Formula; Symmetry; System; Method; Result
RbYIn2Br6; R3; keeping the RbYIn2Cl6 lattice; DFT-HSE06; mean electron effective mass 1.80 m_e
Mo5Ni; C2/m; -; DFT-PBEsol; density of states within about 0.2 eV of the Fermi level 0.859 states/eV per atom